DFT results

hexagonal Zn1 Zr5 (space group P-62m, no. 189) was studied in r²SCAN+SOC, where its energy of formation equals 0.0 eV per atom.

BaAl2Te4 (space group I422) was studied in LDA, where its energy of formation equals -0.9 eV per atom.

Within r2SCAN, orthorhombic Nb1 O5 W1 (space group Amm2, no. 38) is found to have an energy of formation of -2.5 eV per atom.

orthorhombic Cd1 Sc1 Zr4 (space group Cmmm, no. 65) was studied in PBEsol, where its energy of formation equals -0.1 eV per atom.